Calculated properties

Re₃B (rhenium boride) (Cmcm)
functional: PBEsol
enthalpy of formation: -0.22 eV per atom

Mn₃PtCu₂Sb₃ (manganese platinum copper antimonide) (P3m1)
functional: LDA
remark: doubtful: it includes the strain energy of another functional's geometry
enthalpy of formation: 0.23 eV per atom

Ga₄As₃Sb (Cm)
functional: RPBE+D3
remark: doubtful: it includes the strain energy of another functional's geometry
enthalpy of formation: -0.28 eV per atom

NbZrTi₂Si₈ (niobium zirconium titanium silicide) (Amm2)
functional: PBEsol
enthalpy of formation: -0.65 eV per atom

TiCoNi₂Si₈ (titanium cobalt nickel silicide) (Cmmm)
functional: PBEsol
enthalpy of formation: -0.35 eV per atom

GeSc₂SeTe₃ (Imm2)
functional: LDA
enthalpy of formation: -0.93 eV per atom

GaCe₂Sb₄As (I4mm)
functional: LDA
remark: doubtful: it includes the strain energy of another functional's geometry
enthalpy of formation: -0.56 eV per atom

CoMn₃B₂ (cobalt manganese boride) (Fmm2)
functional: MACE-MPA-0 (machine-learned potential)
enthalpy of formation: -0.40 eV per atom

Ni₃Zn₃Ge₂ (nickel zinc germanide) (Pm)
functional: PBE
remark: doubtful: it includes the strain energy of another functional's geometry
enthalpy of formation: -0.09 eV per atom

BaCaSn₂O₆ (barium calcium tin oxide) (Imm2)
functional: PBEsol
enthalpy of formation: -2.30 eV per atom

Ca₂GeO₄ (Pbam)
functional: PBE+D3(BJ)
remark: doubtful: it includes the strain energy of another functional's geometry
enthalpy of formation: -2.57 eV per atom

CrMo₇N₈ (chromium molybdenum nitride) (P3m1)
functional: MACE-MPA-0 (machine-learned potential)
remark: doubtful
enthalpy of formation: -0.39 eV per atom

RuNi3Si4 (R3)
functional: PBEsol
enthalpy of formation: -0.61 eV per atom

Sn₂TiS₃Se₃ (Cm)
functional: optB88-vdW
enthalpy of formation: -0.64 eV per atom

WMoTe₄ (tungsten molybdenum telluride), sheet
functional: PBEsol
enthalpy of formation: -0.16 eV per atom

TaVWC3 (Imm2)
functional: PBE
enthalpy of formation: -0.31 eV per atom

SnVH₃ (tin vanadium hydride) (Cmcm)
functional: PBE
enthalpy of formation: 0.26 eV per atom

BVC₂ (P6₃mc)
functional: PBEsol
enthalpy of formation: 0.44 eV per atom

SrAl₂ZrO₆ (strontium aluminum zirconium oxide) (R32)
functional: SCAN
remark: doubtful: it includes the strain energy of another functional's geometry
enthalpy of formation: -3.39 eV per atom

CrNbN₂ (chromium niobium nitride) (Imma)
functional: PET-OMat-S (machine-learned potential)
enthalpy of formation: -0.67 eV per atom

In₃N₂P (P3m1)
functional: PBE
remark: doubtful: it includes the strain energy of another functional's geometry
enthalpy of formation: 0.14 eV per atom

Er3Ni2ZnB (Fd-3m)
functional: PBE
enthalpy of formation: -0.24 eV per atom

Cu₂AsBr (P3m1)
functional: PBE+D3(BJ)
enthalpy of formation: 0.00 eV per atom

Ni₄SiGe₃ (Pm)
functional: PBE
remark: doubtful: it includes the strain energy of another functional's geometry
enthalpy of formation: -0.34 eV per atom